Simulation summary

## TeO3 [R-3c]
r²SCAN results
bulk modulus K: 112 GPa

## monoclinic Ba₂CeUSe₆ [P2₁/c]
r²SCAN+rVV10 results
magnitude of the spin contribution to the cerium magnetic moment in the presence of SOC: 0.97 μ_B
magnitude of the spin contribution to the uranium magnetic moment in the presence of SOC: 1.21 μ_B
total spin moment (SOC included): 0.06 μB per formula unit

## BaPt2Zn3 [C2/m]
r²SCAN results
width of the photon-energy range with hyperbolic dispersion: 0.00 eV
avg. Im ε_inter for λ from 800 to 2500 nm: 43

## orthorhombic SrAu₅In₂ [Immm]
r²SCAN results
unscreened plasma frequency: 5.27 eV
rms electron group velocity at E_F: 8.97 ×10⁵ m/s
ρ_0 × λ: 16.5 ×10⁻¹⁶ Ω m²
min. plasma freq.: 4.81 eV
largest principal plasma frequency: 5.77 eV
ρλ along the most favorable axis: 14.1 ×10⁻¹⁶ Ω m²

## Tl3PuS3 [P21/m]
r²SCAN+rVV10 results
ΔE_hull: 0.0 meV per atom
E_coh: 3.91 eV per atom
density: 7.73 g/cm3
E_form (SOC): -0.986 eV per atom

## trigonal RbVSbI₆ [P312]
r²SCAN+U+rVV10 results
Sb 5p PDOS per atom integrated over occupied states: 2.4
I 5p PDOS per atom integrated over occupied states: 5.4
VBM-referenced center of mass of the occupied I 5p partial DOS: -2.09 eV

## orthorhombic Rb₅NbS₄Cl₂ [Amm2]
r²SCAN+rVV10 results
electron effective mass along the c axis: 1.3 m_0
electron effective mass along b: 2.1 m_0
m_e* along a: 5.8 m_0

## rhombohedral La₄Ag₃In [R3̄m]
r²SCAN results
unscreened plasma frequency: 3.14 eV
rms electron group velocity at E_F: 3.48 ×10⁵ m/s
ρ_0 × λ: 19.8 ×10⁻¹⁶ Ω m²
min. plasma freq.: 3.12 eV
largest principal plasma frequency: 3.15 eV
ρλ along the most favorable axis: 19.8 ×10⁻¹⁶ Ω m²

## trigonal Hg₃TeS₂F₆ [P3̄m1]
r²SCAN+rVV10 results
average Hg Bader charge: 0.78 e
average Te Bader charge: 2.78 e
average S Bader charge: -0.31 e
average F Bader charge: -0.75 e

## tetragonal YPt₇Sb₂ [I4/mmm]
r²SCAN results
Y 4d PDOS per atom integrated over occupied states: 2.2
occupied Y 4d band center relative to the Fermi level: -3.46 eV
Pt 5d PDOS per atom integrated over occupied states: 9.0
occupied Pt 5d band center relative to the Fermi level: -3.31 eV
Sb 5s PDOS per atom integrated over occupied states: 1.6
occupied Sb 5s band center relative to the Fermi level: -10.58 eV

## tetragonal AgGaGeO₄ [I4̄]
r²SCAN results
ΔE_hull: 67 meV per atom
E_coh: 4.52 eV per atom
density: 5.06 g/cm3

## tetragonal La₂Ag₃ZnIn₄ [P4̄m2]
r²SCAN results
reflectivity (450 nm): 46 %
reflectivity (550 nm): 50 %
reflectivity (633 nm): 57 %
reflectivity (650 nm): 57 %

## rhombohedral Ba₂Mg₁₅Zn₂ [R3̄m]
r²SCAN results
Ba 5d contribution to N(E_F) in states per eV per Ba atom: 1.30
Zn 3d contribution to N(E_F) in states per eV per Zn atom: 0.003

## Tl2Pb3CeSe6 [C2/m]
r²SCAN+rVV10 results
Tl 6s PDOS per atom integrated over occupied states: 1.9
VBM-referenced center of mass of the occupied Tl 6s partial DOS: -4.22 eV
Tl 6p PDOS per atom integrated over occupied states: 1.1
Pb 6s PDOS per atom integrated over occupied states: 1.9
VBM-referenced center of mass of the occupied Pb 6s partial DOS: -7.29 eV
Pb 6p PDOS per atom integrated over occupied states: 1.6

## Cs4PaO5 [I4]
r²SCAN+rVV10 results
Pa 6d contribution to N(E_F) in states per eV per Pa atom: 0.009
Pa 5f contribution to N(E_F) in states per eV per Pa atom: 0.49
O 2p contribution to N(E_F) in states per eV per O atom: 1.09

## InV2O6 [C2]
r²SCAN+U results
average In Bader charge: 2.08 e
average V Bader charge: 2.31 e
average O Bader charge: -1.12 e

## orthorhombic Y₃Ni₆Zn₅ [Immm]
r²SCAN results
ε_2 at 0.5 eV excluding the intraband (Drude) term: 99
ε_2 at 0.75 eV excluding the intraband (Drude) term: 54
ε_2 at 1 eV excluding the intraband (Drude) term: 36
ε_2 at 1.25 eV excluding the intraband (Drude) term: 29
ε_2 at 1.5 eV excluding the intraband (Drude) term: 25
ε_2 at 2 eV excluding the intraband (Drude) term: 18

## tetragonal ZrRh₃Al₂ [P4/mmm]
r²SCAN results
CIELAB lightness L*: 78
a* (CIELAB colour): -1
b* (CIELAB color): 8
chroma in the CIE L*a*b* colour space: 8

## monoclinic Li₂HPO₃·H₂O [P2₁/c]
r²SCAN+rVV10 results
H 1s PDOS per atom integrated over occupied states: 0.6
VBM-referenced center of mass of the occupied H 1s partial DOS: -4.62 eV
P 3p PDOS per atom integrated over occupied states: 1.5
VBM-referenced center of mass of the occupied P 3p partial DOS: -4.66 eV
O 2p PDOS per atom integrated over occupied states: 5.1
VBM-referenced center of mass of the occupied O 2p partial DOS: -2.29 eV

## monoclinic protonated hexatitanate [C2/m]
r²SCAN results
pressure coefficient of the band gap dE_g/dP: 10.1 meV/GPa
calculated volumetric deformation potential of the energy gap: -0.79 eV
incompressibility K: 78.8 GPa

## tetragonal YIr₄Si₂ [P4₂/mnm]
r²SCAN results
unscreened free-carrier plasma energy ħω_p: 3.72 eV
minimum unscreened plasma energy over polarizations: 3.03 eV
lowest plasmon frequency: 21.54 eV
total solar absorptance of an opaque surface: 45 %
visible light transmittance of a 10 nm film: 18 %
width of the photon-energy range with hyperbolic dispersion: 0.00 eV

## orthorhombic Ca₂CoRh₄B₄ [Fmmm]
r²SCAN results
reflectivity (450 nm): 47 %
reflectivity (550 nm): 52 %
reflectivity (633 nm): 54 %
reflectivity (650 nm): 54 %

## hexagonal Y₁₂Cr₅C₁₅ [P6̄2m]
r²SCAN results
average Y Bader charge: 1.79 e
average Cr Bader charge: 0.53 e
average C Bader charge: -1.61 e

## CdCl2-type nickelous iodide
r²SCAN+U+rVV10 results
mean Bader atomic volume of nickel: 12.4 Å³
mean Bader atomic volume of iodine: 38.6 Å³